Computed values

r2SCAN+rVV10 gives a free-standing α-Al2O3(0001) thin film (corundum, R-3c, 7 cation layers) (indexed on a 4.8 × 4.8 × 13.0 Å cell, 2×2 cell, bare, doped with 2 N for O and 1 O vacancy per 78 Å² cell, dopants in the second cation layer) (remark: not checked against measurements; includes a move of the O vacancy to the surface) an average number of cations bonded to N of 5, an average bond length d_avg at the N site of 1.970 Å, an average Bader charge on the nitrogen atoms of -2.38 e, a shortest distance from O vacancy to N of 2.36 Å, a minimum N–N separation of 2.64 Å and an average bond vector change in regions remote from the dopants of 0.00 Å.
r2SCAN on r2SCAN+rVV10 geometries gives a surface O atom (bonded to 2 Zr, and to Al of the adsorbate; 0.2 Å below the adsorbate-free surface's top heavy atom) beside the adsorbed product of the step O-H* + AlMe2(OiPr) → O-AlMe(OiPr)* + CH4 on monoclinic ZrO2(001) hydroxylated to 7.5 bridged OH groups/nm² (at a coverage of 0.93/nm²) (remark: the product may have lower forms) a ground-state Bader charge of O of -1.42 e and an atoms-in-molecules (AIM) charge on O with the core vacancy present and its charge counted of -0.85 e.
DFT-r2SCAN gives an ordered alloy with Bi on 1 of 16 Cu sites in Cu (Fm-3m) (neutral Cu15Bi cell of symmetry Im-3m, in tension along [110], other stresses relaxed) a spacing of the Cu-Cu neighbours stretched most by the load at 7.5% strain in tension of 2.753 Å, a spacing of the Cu-Cu neighbours stretched most by the load at 8.1% strain in tension of 2.778 Å, a spacing of the Cu-Cu neighbours stretched most by the load at 8.8% strain in tension of 2.801 Å and a spacing of the Cu-Cu neighbours stretched most by the load at 10% strain in tension of 2.850 Å.
r2SCAN ΔSCF on r2SCAN+rVV10 geometries predicts that an O atom (bonded to C, and to Hf of the surface; one of 2 alike) of intact adsorbed Mo(CO)6 on HfO2(001) (monoclinic, fluorinated, bridging F: 7.6 nm⁻²) (at a coverage of 0.95/nm²) (remark: its lab check passed, but had no case like this; one of several forms of this termination; the surface is metastable, as it has a lower form) has an O 1s core ionization energy (relative to the vacuum level of the surface with no adsorbate, calibrated using one experimental peak) of 539.90 eV, an E_B(O 1s) − E_B(substrate O 1s) of 3.46 eV, a ΔBE_initial(O 1s) vs. substrate peak of 2.86 eV and an O 1s XPS shift due to final-state effects, measured from the substrate's own peak of 0.60 eV.